Simulation summary

[rVV10] C6H14P4O4Te2 (space group P-1), +2.4% biaxial strain in the (001) plane: longest Te–neighbour distance in the first coordination sphere = 2.050 angstrom, ε⊥ (normal to the (001) plane) = -1.536 %
[r²SCAN+D3(BJ)] Hf4ZrS8Te2 (space group C2/m), under 0.5 GPa: longest Te–neighbour distance in the first coordination sphere = 2.864 angstrom, relative volume change = -2.403 %